{"formula": "In3GaAl4Sb8", "sg": "No. 6", "xc": "HSE06 hybrid DFT", "mean distance from Sb to its 4 nearest neighbours [Å]": 2.730}
{"formula": "GaAl3As2SbP", "sg": "No. 6", "xc": "r2SCAN meta-GGA", "mean distance from Sb to its 4 nearest neighbours [Å]": 2.615, "mean distance from P to its 4 nearest neighbours [Å]": 2.409}
{"formula": "Mg2Ge2PSb3", "sg": "No. 5", "xc": "HSE06 hybrid DFT", "mean distance from Sb to its 4 nearest neighbours [Å]": 2.728}
{"formula": "GaAl7Sb4As4", "sg": "No. 25", "xc": "HSE06 hybrid DFT", "mean distance from Sb to its 4 nearest neighbours [Å]": 2.630}
{"formula": "Ga2Al2PSb2As", "sg": "Pmm2", "xc": "r2SCAN meta-GGA", "mean distance from Sb to its 4 nearest neighbours [Å]": 2.619}
{"formula": "Ba2Mg4SbAsBi2", "sg": "No. 8", "xc": "HSE06 hybrid DFT", "mean distance from Sb to its 4 nearest neighbours [Å]": 2.916, "mean distance from As to its 4 nearest neighbours [Å]": 2.775}
{"formula": "Cs2Fe4Sb3P", "sg": "No. 38", "xc": "DFT (PBEsol)", "mean distance from Sb to its 4 nearest neighbours [Å]": 2.502}
{"formula": "Cs4Mg2Cd2SbAs3", "sg": "No. 42", "xc": "r2SCAN meta-GGA", "mean distance from Sb to its 4 nearest neighbours [Å]": 2.929}
{"formula": "Ga6PSb5", "sg": "No. 5", "xc": "HSE06 hybrid DFT", "mean distance from Sb to its 4 nearest neighbours [Å]": 2.649}
{"formula": "Ag2BiSbO2S2", "sg": "Imma", "xc": "HSE06+D3", "mean distance from Sb to its 4 nearest neighbours [Å]": 2.184}
{"formula": "Ga2Al3Sb2P3", "sg": "No. 8", "xc": "HSE06 hybrid DFT", "mean distance from Sb to its 4 nearest neighbours [Å]": 2.616, "mean distance from P to its 4 nearest neighbours [Å]": 2.400}
{"formula": "Ba3NiRu2Ir3Sb5As", "sg": "No. 1", "xc": "r2SCAN meta-GGA", "mean distance from Sb to its 4 nearest neighbours [Å]": 2.588}
{"formula": "InAl4AsSbP3", "sg": "No. 8", "xc": "HSE06 hybrid DFT", "mean distance from Sb to its 4 nearest neighbours [Å]": 2.622, "mean distance from P to its 4 nearest neighbours [Å]": 2.426}